Calculated properties

Within r2SCAN+rVV10, Bi₂Sn₂Se₅ (P3̄m1, No. 164) is found to have a rate of change of the band gap with pressure of -78.2 meV/GPa, a theoretical band-gap deformation potential dE_g/d ln V of 2.94 eV and a bulk modulus B of 37.6 GPa. lithium titanyl arsenate (LiTiO(AsO₄)) (Pnma, No. 62) was studied in r2SCAN meta-GGA, where its rate of change of the band gap with pressure equals 6.0 meV/GPa, its theoretical band-gap deformation potential dE_g/d ln V equals -0.59 eV, its theoretical derivative of the smallest direct gap with respect to ln V equals -1.18 eV and its bulk modulus B equals 97.3 GPa. Within r2SCAN meta-GGA, Rb₃IrH₆ (Fm3̄m, No. 225) is found to have a rate of change of the band gap with pressure of 126 meV/GPa, a theoretical band-gap deformation potential dE_g/d ln V of -3.34 eV, a theoretical derivative of the smallest direct gap with respect to ln V of -3.39 eV and a bulk modulus B of 26.5 GPa. MnGaF5 (Immm) was studied in r2SCAN+U, where its rate of change of the band gap with pressure equals -6.8 meV/GPa, its theoretical band-gap deformation potential dE_g/d ln V equals 0.66 eV, its theoretical derivative of the smallest direct gap with respect to ln V equals 0.66 eV, its log-log slope of magnetic moment versus volume equals 0.04 and its bulk modulus B equals 97.7 GPa. As measured, Si (diamond, Fd-3m) has a pressure slope of the gap of -14.1 meV/GPa (300 K) and a bulk modulus of 98 GPa. Within r2SCAN meta-GGA, type-II clathrate silicon (Fd3̄m, No. 227) is found to have a rate of change of the band gap with pressure of -24.7 meV/GPa, a theoretical band-gap deformation potential dE_g/d ln V of 2.05 eV, a theoretical derivative of the smallest direct gap with respect to ln V of 0.91 eV and a bulk modulus B of 82.7 GPa. Within r2SCAN meta-GGA, Ca₂TaN₃ (Cmce, No. 64) is found to have a rate of change of the band gap with pressure of -5.4 meV/GPa, a theoretical band-gap deformation potential dE_g/d ln V of 0.45 eV, a theoretical derivative of the smallest direct gap with respect to ln V of 0.45 eV and a bulk modulus B of 82.3 GPa. Within r2SCAN+rVV10, C₂₀H₁₄F₄I₂N₄O₂ (P1̄, No. 2) is found to have a rate of change of the band gap with pressure of -144 meV/GPa, a theoretical band-gap deformation potential dE_g/d ln V of 1.58 eV, a theoretical derivative of the smallest direct gap with respect to ln V of 1.47 eV and a bulk modulus B of 10.9 GPa. Sr₄Sn₃O₁₀ (I4/mmm, No. 139) was studied in r2SCAN meta-GGA, where its rate of change of the band gap with pressure equals 79.7 meV/GPa, its theoretical band-gap deformation potential dE_g/d ln V equals -11.7 eV, its theoretical derivative of the smallest direct gap with respect to ln V equals -12.2 eV and its bulk modulus B equals 147 GPa.